DFT results

DD-PBE0 on HSE06 geometries predicts that the Ti_Mg–Sc_Mg center in rock-salt magnesia (charge +1, spin 1, about C2v symmetry) has a net spin on all the Mg atoms of 0.04 electrons, a net spin on all the O atoms of 0.27 electrons, a net spin on all the Sc atoms of 0.10 electrons and a net spin on all the Ti atoms of 1.59 electrons.